Simulation summary

[r²SCAN] In-Ga-Zn oxide (amorphous, 4:2:3 metal atomic ratio), O atom (bonded to 2 In and 1 Ga; 3.10 Å from the defect) at an O vacancy (charge +2; the missing O was bonded to 1 In, 1 Ga and 1 Zn; nearest metals In at 2.3 Å, Zn at 2.7 Å, Zn at 2.7 Å, Ga at 3.2 Å and Ga at 3.4 Å) (remark: not checked against measurements; a learned potential made the glass; includes a lasting rearrangement of the glass; without the cell's charged background, about 0.2 eV higher per unit of positive charge; with the core hole its sign may differ): O 1s BE shift (initial state only) vs. mean O BE of the defect-free film = 0.03 eV, initial-state chemical shift of the O 1s XPS binding energy from the same atom's defect-free value = -0.18 eV
[ωB97M-V//r2SCAN+rVV10] NH2 on hydroxylated monoclinic ZrO2(001) with 7.5 bridging OH per nm², coverage 0.93 per nm², intact (remark: not checked against measurements): adsorption energy E_ads (negative = exothermic) = -0.89 eV
[harmonic transition-state theory on RPBE//rev-vdW-DF2] reaction Ni(dmap)* → Ni* + dmap* on Ni/Si-terminated NiSi(111) precovered with 10.4 O per nm², 1.16 nm² cell, dmap: 1-dimethylamino-2-propoxide (remark: the surface itself rearranges; the layer rearranges into a lower form than its reference; an adsorbed atom has sunk below the surface; the layer has a lower arrangement that the search missed; the search may have missed a lower arrangement of the layer; may include a further rebuilding of the surface; only an estimate, as no saddle converged; may be too fast, as any rise to the separated fragments isn't counted): log10(k_rev/s⁻¹) at 300 °C, per site at unit coverages = 6.4
[r2SCAN with half a core hole] In-Ga-Zn oxide (amorphous, 1:3:6 metal atomic ratio), O atom (neighbours Ga at 1.87 Å (which has 4 O), Zn at 2.01 Å (4 O), Zn at 2.06 Å (4 O), In at 2.15 Å (5 O)), defect-free, quenched sample 8, 1 eV broadening, energy scale calibrated to ZnO's measured peak (remark: not checked against measurements; a learned potential made the glass): O K-edge absorption cross section at the 1st of 3 peaks = 1.41 Mb, peak absorption cross section at the oxygen K edge (2nd peak out of 3) = 0.90 Mb, peak absorption cross section σ_peak at the oxygen K edge (3rd peak out of 3) = 0.50 Mb
[rev-vdW-DF2] clean ZnO(10-10) (wurtzite), band of the antisymmetric Zn-O stretch of O bonded to Mo and three Zn (the lower in wavenumber of 2 such; one mode per cell) at the reacting site after the step MoO2Cl2 → MoO2Cl* + Cl*, 1.3 nm² cell (remark: such values missed their lab check in r2SCAN+rVV10; the product may have lower forms; less sure, as it couples to atoms that were held): wave number (harmonic) = 417 cm⁻¹
[RPBE//r2SCAN+rVV10] (100) surface of β-ZrF4 with one ZrF4 unit added, reaction Zr* + 4 F* + 2 SiH4(g) → ZrH2F2(g) + 2 SiH3F(g) at the added Zr atom (originally bonded to 6 F), 1.54 nm² cell (remark: r2SCAN+rVV10 missed its lab check on which materials etch): overall reaction energy per removed atom = 2.19 eV
[ωB97M-V/SMD//B3LYP-D4] the first transition state in the aqueous cleavage of the Si-F bond of Si(OH)3-F by OH⁻, 4 further explicit waters, etchant at 1 mol/L, associative path; at this point: Si-O forms and 2 H transfers: Si-F Wiberg bond order (bond to the leaving group) = 0.52, IAO partial charge of the central Si = 1.92 e, IAO partial charge of the leaving fluorine atom = -0.65 e, Wiberg bond index of the forming Si–O bond = 0.30
[r2SCAN on r2SCAN+rVV10 geometries] TiO2 with an amorphous structure, reaction Ti-O + CH3OH → Ti-OCH3 + H-O of one molecule with one Ti-O bond, at one 1.96 Å bond picked as typical, with the attacked Ti bonded to 6 O, and the leaving O to 3 Ti at angles of 99° and 102° to the bond (remark: the same calculation in r2SCAN+rVV10 missed its lab check on reaction energies; a learned potential made the glass; other bonds change too; the search is unsure in glasses with a metal; the attacked bond doesn't fully break): ΔEr with respect to the isolated gas molecule and the empty glass host (exothermic if < 0) = 3.06 eV
[DD-r2SCAN] wurtzite aluminum nitride in P63mc, calcium–vacancy complex (CaAl–VAl), net spin 1 μB at charge +1 and 0 μB at charge 0 (remark: the same atoms are lower as another defect; other motions may carry the capture; the carrier moves to other atoms on the way, and a lower barrier may exist; such barriers missed their lab check, and real ones can be far lower): Marcus barrier height for hole trapping at the defect with charge 0 = 0.36 eV
[r²SCAN] antipolar orthorhombic (Pbca) Hf0.5Zr0.5O2 with Sn on 6.25% of the cation sites, clamped to the polar phase's (111) plane at +2% biaxial strain, in its own lowest orientation, one quasi-random Hf15Zr15Sn2O64 cell (remark: not checked against measurements): calculated electronic band gap (counting any defect levels) = 4.10 eV
[HSE06 on r2SCAN geometries] amorphous In2O3, H atom (of a hydroxyl; nearest O at 0.981 and 1.74 Å; its O has In at 2.10 Å (which has 5 O), In at 2.27 Å (6 O)) at interstitial H (charge +1; as a hydroxyl; nearest metals In at 2.6 Å, In at 2.6 Å, In at 2.6 Å, In at 2.7 Å and In at 2.8 Å) (remark: such values missed their lab check, which had only other elements; a learned potential made the glass): ²H quadrupolar coupling constant (C_Q) = 0.238 MHz, electric field gradient asymmetry parameter = 0.05
[r²SCAN] In-Ga-Zn oxide (amorphous, 2:3:1 metal atomic ratio), O atom (bonded to 1 In and 2 Ga at 1.83 to 2.10 Å), defect-free, quenched sample 4 (remark: such values missed their lab check; a learned potential made the glass): electric quadrupole coupling constant C_Q of the O-17 nucleus = 5.60 MHz, electric field gradient asymmetry parameter = 0.56
[r2SCAN on r2SCAN+rVV10 geometries] α-cristobalite SiO2(101) with 4.9 Q³ silanols/nm², C atom (in C8H17N2Ni; bonded to H, N and 2 C; C-N 1.47 Å, C-C 1.52 to 1.53 Å) of the adsorbed product of the step O-H* + Ni(iPr-amd)2 → O-Ni(iPr-amd)* + HiPr-amd (iPr-amd = N,N'-diisopropylacetamidinato), coverage 0.61 per nm² (remark: the product may have lower forms): Bader atomic charge q(C) in the electronic ground state = 0.41 e, C Bader charge (core-hole state, incl. hole charge) = -0.72 e, increase in the adsorbate's Bader electron population with the core hole (an overestimate of the charge transfer) = 0.11
[DD-RSH-CAM] tetragonal ordered Ga0.5Al0.5Sb in P-4m2, hafnium atom occupying a gallium lattice site (HfGa), an ordered alloy (remark: this method missed its lab check): most positive stable charge state = 1 e, lowest thermodynamically stable charge state = 0.00 e
[rev-vdW-DF2] CH3CH2I adsorbed on Mo(110) precovered with 1.1 PhMe per nm², 1.75 nm² cell: shortest interfacial I–Mo bond, adsorbate I to surface Mo = 2.79 Å, d(C–H) in the adsorbate = 1.10 Å, length of the C–C bond in the adsorbed state = 1.50 Å, d(C–I) in the adsorbate = 2.31 Å
[LC-ωPBE-D3(BJ)/SMD//B3LYP-D4] the aqueous cleavage of the Si-Ge bond of SiH2F-GeH3 (a cluster model of SiGe) by OH⁻, 3 further explicit waters, etchant at 1 mol/L, associative path (remark: this method missed its lab check; the change with temperature is unreliable; rough, as its top isn't a saddle; ωB97M-V's barriers for Ge and SiGe are far above those from measured etch rates): decadic logarithm of the Eyring–Polanyi rate per bond in s⁻¹ at 80 °C with etchant at 1 mol dm⁻³ = 6.8
[r²SCAN] In-Ga-Zn oxide (amorphous, 4:1:1 metal atomic ratio), O atom (bonded to 3 In; 3.54 Å from the defect) at interstitial H (charge +1; as a hydroxyl; nearest metals In at 2.5 Å, Zn at 2.5 Å, In at 2.6 Å, In at 2.8 Å and In at 3.0 Å) (remark: such values missed their lab check; a learned potential made the glass): electric quadrupole coupling constant C_Q of the O-17 nucleus = 5.60 MHz, electric field gradient asymmetry parameter = 0.21
[r2SCAN+rVV10] antipolar orthorhombic (Pbca) HfO2 with La on 12.5% of the cation sites and compensating vacancies on 3.12% of the O sites, the dopants filling adjacent cation planes in turn normal to the polar phase's c axis, stress-free, Hf28La4O62 cell (remark: not checked against measurements; the polar phase is strongly distorted): E − E_Pca2_1 = -16.4 meV per formula unit
[r2SCAN ΔSCF on r2SCAN+rVV10 geometries] bare β-Si3N4(0001), N atom (bonded to N, and to N and Si of the surface) of intact adsorbed N2O, coverage 0.67 per nm² (remark: not checked against measurements; the surface is metastable, as it has a lower form; less sure, as electrons probably drifted into a level that the hole pulls down): ΔBE(N 1s) vs. N bonded to N in N2O(g) = -1.23 eV, ΔBE_final-state(N 1s) relative to N bonded to N in N2O(g) = -3.31 eV
[rev-vdW-DF2] reaction 2 HfSi(s) + Si2H6(g) → 2 HfSi2(s) + 3 H2(g) (remark: not checked against measurements): reaction energy without zero-point or thermal corrections = -0.71 eV, ΔG_rxn (200 °C, each gas at 1 bar) = -1.73 eV, ΔG_rxn (300 °C, each gas at 1 bar) = -1.91 eV, ΔG_rxn (400 °C, each gas at 1 bar) = -2.10 eV
[RPBE//rev-vdW-DF2] SiI2* on Si-terminated HfSi(210) (cell axes b < c < a) (remark: the same calculation in rev-vdW-DF2 missed its lab check on binding energies): Gibbs free energy change on adsorption (harmonic) at 200 °C and 10 Pa = -0.81 eV, Gibbs free energy change on adsorption (harmonic) at 300 °C and 10 Pa = -0.54 eV, Gibbs free energy change on adsorption (harmonic) at 400 °C and 10 Pa = -0.28 eV
[rev-vdW-DF2] transition state for diffusion of Si into the Al-terminated γ-TiAl(110) surface, indices of the four-atom cell, 1.5 Si atoms/nm², between its most stable site on the surface and that up to 2.15 Å deep (remark: a whole plane shifted sideways, so it may depend on the slab's size; the saddle leads to a state with a displaced host atom): vertical offset of Si above the highest atoms of the clean substrate = -2.12 Å, shortest d(Si–Al) = 2.32 Å, shortest d(Si–Ti) = 2.37 Å, atoms-in-molecules (AIM) charge of silicon = -2.19 e
[r2SCAN+rVV10 + harmonic transition-state theory] regular oxygen atom near the interface of amorphous Al2O3 on SnO(001), 6.1 Å into the amorphous Al2O3 from interface 2, total charge +1, reaction: O-H → H on another O, sought towards the channel's middle (remark: one path at one site in one model; only H's modes are counted, with one too many at the saddle; no tunnelling; not checked against measurements): deuterium kinetic isotope effect (kH/kD) on the forward rate constant at 125 °C = 1.5, deuterium kinetic isotope effect (kH/kD) on the forward rate constant at 400 °C = 1.3, reverse H/D kinetic isotope effect at 125 °C = 1.5, reverse H/D kinetic isotope effect at 400 °C = 1.3
[r²SCAN] amorphous In-Ga-Zn oxide (In:Ga:Zn = 10:1:1), O atom (bonded to 2 In and 2 Zn; 2.75 Å from the defect) at interstitial H (charge -1; as H on metal; nearest metals Zn at 1.8 Å, In at 1.9 Å, In at 2.9 Å, In at 3.3 Å and In at 3.4 Å) (remark: not checked against measurements; a learned potential made the glass; the structure isn't a minimum in HSE06; usually not the lowest form at this charge; without the cell's charged background, about 0.2 eV higher per unit of positive charge; with the core hole its sign may differ): O 1s BE shift (initial state only) vs. mean O BE of the defect-free film = -0.04 eV, initial-state chemical shift of the O 1s XPS binding energy from the same atom's defect-free value = 0.04 eV
[r2SCAN+rVV10] 2-atom Fe nanocluster on bare Si-Co-Si-terminated CoSi2(111), lowest flat-lying form: minimum intra-cluster Fe-Fe bond length = 2.41 Å, shortest distance to a surface Co atom = 2.23 Å, Σq_Bader over the cluster atoms = 0.59 e, Hirshfeld net spin population N↑ − N↓ of the cluster = 5.7 μB, E_adh, frozen free-cluster reference (positive = bound) = 7.63 eV
[DD-r2SCAN] cubic Y2O3 in Ia-3, Ca on Y's site next to Hf on Y's site, in its lowest form at each charge (remark: the supercell may bias an open shell's anisotropy; not checked against measurements): algebraically smallest eigenvalue of Pij, the elastic dipole tensor, in the +1 charge state with EF at the valence-band edge (positive if the crystal expands) = -7.2 eV, middle eigenvalue of the elastic dipole tensor, charge state +1, EF at the valence band maximum (positive for lattice expansion) = -4.1 eV, P1 in the +1 charge state for EF = Ev (elastic dipole principal values ordered P1 ≥ P2 ≥ P3, positive for dilatation of the crystal) = -2.5 eV
[r2SCAN molecular dynamics] silicon (100) (clean p(2×2) asymmetric-dimer starting surface, HCl uptake 3.4 nm⁻²), recoil ejection of H from the surface, kick along the outward normal to the H atom, which has 1 H-Si bond to the surface and lies 0.52 Å below the highest atom, 1.18 nm² cell at 0 K (remark: this method missed its lab check on differences between elements' cohesive energies): minimum recoil energy for ejection = 3.62 eV, minimum recoil energy for ejection over the removal energy at frozen geometry = 1.03
[PBEsol on r2SCAN+rVV10 geometries] polar o-phase (Pca21) Hf0.5Zr0.5O2 (001) film with 3 layers of metal ions and vacuum on both sides, polar axis c, Hf and Zr in alternate planes, 1×2 cell, with 1 × (O²⁻ added on the positive face and O²⁻ taken off on the negative face) per 53 Å² cell (remark: not checked against measurements; it may have no barrier to the lower form; only metastable): surface formation energy (mean of both faces) = 1.87 J/m2, energy with respect to the bulk monoclinic (P21/c) phase = 1083.3 meV per cation, ΔE_vac (P+ surface minus P− surface) = 0.69 eV
[HISS] chlorine-on-oxygen substitutional defect in InGaZnO4 (amorphous), at an O site originally bonded to Ga at 1.92 Å, Zn at 1.94 Å, Zn at 1.99 Å, Zn at 2.06 Å (remark: a learned potential made the glass; not checked against measurements; one site in one model): Fermi level, counted upwards from the conduction band minimum, at which the ion takes two electrons and parts into a neutral O vacancy and a distant ion (charge +1) = 0.74 eV
[PBEsol ΔSCF on r2SCAN+rVV10 geometries] hydroxylated monoclinic HfO2(-111), with 2.3 terminal OH, 2.3 bridging OH and 2.3 H2O per nm², C atom (in C5H7O2; bonded to H and 2 C) of reacted acetylacetone (enol) (split into C5H7O2 (on Hf) and H (on O)), coverage 0.76 per nm² (remark: its lab check passed, but had no case like this; other products may be lower): BE(C 1s) relative to E_vac of the surface prior to adsorption (single-line experimental calibration) = 289.09 eV
[r2SCAN-D4//ωB97X-D3(BJ)] gas-phase protolysis MnCp2 + HCl → MnCpCl + CpH (remark: the same calculation in ωB97M-V missed its lab check on transition metals' reaction enthalpies; a ground state's spin is unsure): H(products) − H(reactants) at 298 K = -54.5 kJ mol⁻¹
[ωB97M-V/SMD//B3LYP-D4 with 12 explicit outer waters and a learned potential's vibrations] aqueous conversion of [Pb(H2PO4)2(H2O)3] (square pyramidal, singlet, ligand bound by 2 phosphoryl O, protonated at phosphoryl O ×4) to [Pb(H2PO4)2(H2O)2] (seesaw, singlet, ligand bound by 2 phosphoryl O, protonated at phosphoryl O ×4), balanced by liquid water; ligand, in any protonation state: phosphate (remark: not checked against measurements; unsure by about 10 kJ/mol): standard ΔG at 25 °C = 13.0 kJ mol⁻¹